DFT results

A Bi-on-Te substitution (Bi_Te) (site 1 of 2) in Hg5STe4 (space group Imm2) (12.5% Bi) was studied in DFT (PBEsol), where its lattice constant a equals 4.421 Å, its lattice constant b equals 22.73 Å, its lattice constant c equals 6.515 Å, its mean distance from the doped site to its 4 nearest neighbours equals 2.822 Å and its change in volume per atom equals 0.419 %. Within DFT (PBEsol), a neutral S vacancy defect (Vac_S) (site 1 of 6) in a sheet of arsenic trisulfide (As2S3) (20-atom cell) is found to have a height between the outermost atoms of 2.704 Å, a mean outward shift of the defect site's first shell of neighbours of -0.378 Å and a largest shift of a host atom of 1.163 Å. Within DFT (PBE), Sn4GeSi4C3 (space group Cm) is found to have a mean distance from Ge to its nearest neighbour of 1.997 Å and a mean distance from Sn to its nearest neighbour of 2.315 Å. Within DFT (PBEsol), the (100) surface of tin dioxide (SnO2) (space group I4/m) (10.7 Å film) is found to have an electron affinity of 6.4 eV. Measurements on SnO2 (phase not stated) find an electron affinity of 4.3 eV (conduction band minimum relative to vacuum).